According to r²SCAN, Cu-site Mn at the symmetric tilt grain boundary with (101) boundary plane and [010] tilt axis in θ-CuAl2 (1 solute atom per 0.92 nm²) (remark: not checked against measurements; a lower structure of the clean boundary exists) has a segregation energy from a substitutional site in bulk CuAl2 (negative if bound) (most stable site) of -0.03 eV. According to DLPNO-CCSD(T)/CBS//B3LYP-D4 plus ωB97M-V/SMD solvation, the rupture of the Si–F bond of the post-halogen-etch silicon model cluster Si(SiH3)3–F by NH3(aq) (3 additional explicit water molecules, 1 M etchant, associative mechanism) (remark: this method missed its lab check; the change with temperature is unreliable) has a log10 of the Eyring rate per bond in s⁻¹ (80 °C, 1 mol/L of etchant) of -1.9. At the HSE level, a regular O atom near the interface of amorphous HfO2 on amorphous In2O3 (0.5 Å into the amorphous In2O3 from interface 2, total charge +1, reaction: O-H → H on another O, sought towards the channel's middle) (remark: one path at one site in one model; the products have a lower arrangement; not checked against measurements) shows a reverse barrier of 0.14 eV and a reaction energy (final less initial state) of 0.28 eV. At the HSE level, Mn_Ga in IGZO (P2/m, No. 10) (Ga and Zn ordered in rows, charge 0, spin 2, about Cs symmetry, nucleus: In with 6 O at 2.14 to 2.25 Å, 3.63 Å from the atom with the most spin, mean of 2 alike) (remark: the sign means little, as η is near 1) shows a quadrupole coupling eQVzz/h of ¹¹⁵In of -160 MHz and a field-gradient asymmetry η of 0.98.